First-principles data

Ti$_4$Pd$_5$Cu [P4/mmm] by r²SCAN => magnetic moment per atom 0.00 Bohr magnetons per atom